compound	case	theory	remark	ΔE_seg (bulk Mo substitutional reference, negative = exothermic segregation) [eV]
tungsten at the Σ9 (114)[1-10] symmetric tilt grain boundary in bcc molybdenum	substituting on the most compressed Mo site, one solute atom per 0.84 nm²	DFT (r2SCAN)	this method missed its lab check	0.06